First-principles data

Calculations on La2HfSe5 (space group Pnma) with r2SCAN yield a formation energy of -2.05 eV per atom. With r2SCAN, we obtain for Pb2MnReO6 (space group C2/m) a formation energy of -1.59 eV per atom. With r2SCAN, we obtain for Y3Ga3Al (space group Cmcm) a formation energy of -0.69 eV per atom. Calculations on Ta2ReOs (space group Fm-3m) with r2SCAN yield a formation energy of -0.43 eV per atom. With r2SCAN, we obtain for Ca3Au3In (space group Cmcm) a formation energy of -0.77 eV per atom. With r²SCAN+U, we obtain for Li4Fe3Cr3Nb2O16 (space group Cm) a formation energy of -2.37 eV per atom. Calculations on CaZnGa2Ge (space group I-4m2) with r²SCAN+rVV10 yield a formation energy of -0.34 eV per atom. With r²SCAN+rVV10, we obtain for double perovskite Ba2InTaO6 a formation energy of -3.06 eV per atom. With HSE06+D3, we obtain for Bi2In4Te9 (space group P21/m) a formation energy of -0.29 eV per atom. With revTPSS, we obtain for Mg3Si2 (space group P4/mbm) a formation energy of -0.11 eV per atom. With r²SCAN+U, we obtain for CoCr8Hf7F48 (space group P-1) a formation energy of -3.44 eV per atom. With r²SCAN+rVV10, we obtain for Pb2TeO5 (space group C2/c) a formation energy of -1.33 eV per atom.